Computed values

According to r²SCAN, the Mössbauer signal from 193Ir nuclei in Zr3IrAl3Si2 (space group P-62m, hexagonal) has a quadrupole splitting ΔEQ of Ir of -0.14 mm/s, an electric field gradient Vzz at Ir of -0.90 ×10²¹ V/m² and an asymmetry parameter η of the Ir EFG tensor of 0.00. According to r²SCAN, NaBaBO3 (space group C2/m, monoclinic) (at T = 300 K) has a lattice thermal conductivity along the a axis of 2.2 W/mK and a κL,c of 1.8 W/mK. At the HSE level, Ce2H4S (space group R-3m, rhombohedral) shows a theoretical electronic band gap of 2.68 eV. At the r²SCAN level, Y4CoGa3 (space group Pmm2, orthorhombic) shows a TC of 284 K.